Computed values

RPBE predicts that Mo3Ge4Si2 (space group #62) (compare: mixture) has a GGA-RPBE energy gap of 0.00 eV.